DFT results

formula, space group, system, method, remark, result
ScSnO2, No. 166, -, r²SCAN, -, interband ε2 (0.5 eV) 9.9; interband ε2 (0.75 eV) 10; interband ε2 (1 eV) 4.2; interband ε2 (1.25 eV) 1.7; interband ε2 (1.5 eV) 0.90; interband ε2 (2 eV) 0.38
Ti3NbIn2, No. 65, -, r²SCAN, -, energy of formation -0.23 eV/atom
Sr2Ir3AuSn4, No. 115, -, r²SCAN, -, "electrons per atom (filled shells, Sn 5p) 2.9; band centre from the Fermi level (filled shells, Sn 5p) -3.35 eV"
NbCuIn, No. 107, -, r²SCAN, -, states at the Fermi level per eV per atom of its element (Nb 4d) 0.79; states at the Fermi level per eV per atom of its element (Cu 3d) 0.073; states at the Fermi level per eV per atom of its element (In 5s) 0.013; states at the Fermi level per eV per atom of its element (In 5p) 0.12
ScPt5Zn4, No. 123, -, r²SCAN, -, nearest neighbours (Pt–Zn) 2.64 Å; nearest neighbours (Sc–Pt) 2.81 Å
Ba2CoF6, No. 12, -, r2SCAN+U, -, calculated band gap 3.86 eV
C18H12O14Yb2, No. 2, -, r2SCAN+rVV10, -, distance to the next valence band of its spin 0.17 eV
Ti5PtZn2, No. 139, -, r²SCAN, -, states at the Fermi level per eV per atom of its element (Ti 3d) 1.06; states at the Fermi level per eV per atom of its element (Pt 5d) 0.26; states at the Fermi level per eV per atom of its element (Zn 3d) 0.021
Mg3ZrIn4, No. 139, -, r²SCAN, -, permittivity at 633 nm (ε1) -0.84; permittivity at 633 nm (ε2) 31
Y2Ge3, No. 127, -, r²SCAN, -, volume 21.9 Å³/atom
EuZnSn, No. 62, -, r²SCAN, -, mean Bader charge (Eu) 1.23 e; mean Bader charge (Zn) -0.21 e; mean Bader charge (Sn) -1.02 e
C13H13CuN3O3, No. 4, -, r2SCAN+rVV10, -, effective density of valence states at 300 K 9.5e+19 per cm³; distance to the next valence band of its spin 0.11 eV; distance to the valence top of the other spin 0.04 eV
FeZr6N4, No. 63, -, r²SCAN, -, net moment 0.00 μB/atom
Fr2NaTbBr6, No. 225, -, r2SCAN+rVV10 shifted to the HSE06 gap, 4f levels left out, refractive index at long wavelengths 1.78; electronic permittivity 3.17; refractive index at 589 nm 1.81; Abbe number 33; onset of direct absorption at 1 per μm 5.67 eV; calculated onset above band gap 0.16 eV
RbGaS2, C2/c, -, r2SCAN+rVV10, -, elastic constant (C11) 53.6 GPa; elastic constant (C12) 27.2 GPa; elastic constant (C13) 22.6 GPa; elastic constant (C22) 53.5 GPa; elastic constant (C23) 22.6 GPa; elastic constant (C33) 59.3 GPa
Sc2AuSe, No. 63, -, r²SCAN, -, states at Fermi level with spin-orbit coupling 0.48 per eV per atom
BaMg6Ga2, No. 123, -, r²SCAN, -, plasma frequency 5.07 eV; rms Fermi velocity 7.99 ×10⁵ m/s; resistivity times mean free path 16.3 ×10⁻¹⁶ Ω m²; lowest plasma frequency 4.84 eV; highest plasma frequency 5.50 eV; resistivity times mean free path along best axis 15.0 ×10⁻¹⁶ Ω m²
Cs3UI2Cl6, No. 12, -, r2SCAN+U shifted to the HSE06 gap, -, refractive index at 589 nm (at 39° from a) 1.67; refractive index at 589 nm (along b) 1.69; refractive index at 589 nm (at 38° from c) 1.93
Sc3NiGa2Al3, No. 189, -, r²SCAN, "metallic, and in good metals electrons carry most of the heat", electronic thermal conductivity by Wiedemann Franz at 300 K 24 W/(m K); bulk over shear modulus 1.27; longitudinal sound speed 6.91 km/s; transverse sound speed 4.28 km/s; mean sound speed 4.72 km/s; Debye temperature 547 K; minimum lattice thermal conductivity 1.3 W/(m K)
La3Ga2Sn3, No. 63, Sn-119 Mossbauer data, r²SCAN, -, mean isomer shift against CaSnO3 or SnO2 2.04 mm/s
Ba3NpS6, No. 167, -, r2SCAN+rVV10, -, "sizes of spin moments (with spin-orbit coupling, Np) 1.45 μB"
Ca3LaAu4, Im-3m, -, r²SCAN, -, mean Bader charge (Ca) 1.39 e; mean Bader charge (La) 1.47 e; mean Bader charge (Au) -1.41 e
PbTiO3, No. 13, -, r2SCAN shifted to the HSE06 gap, -, onset of direct absorption at 1 per μm 4.11 eV; calculated onset above band gap 0.21 eV; onset of direct absorption at 10 per μm 5.11 eV; direct absorption at 589 nm 0.00 per μm; efficiency of an ideal solar cell 0.5 μm thick by direct absorption 0.0 %
BaPbCdBr6, No. 163, -, r2SCAN+rVV10, -, mean Bader charge (Ba) 1.59 e; mean Bader charge (Pb) 1.22 e; mean Bader charge (Cd) 1.11 e; mean Bader charge (Br) -0.65 e